Simulation summary

Formula; System; Functional; Maximum Hirshfeld Nα − Nβ on one Cl atom; Hirshfeld spin population summed over the trimethylsilanolate ligand
gaseous VCl3(OSiMe3); name: trichloro(trimethylsiloxo)vanadium; ωB97X-D3(BJ); 0.04; -0.01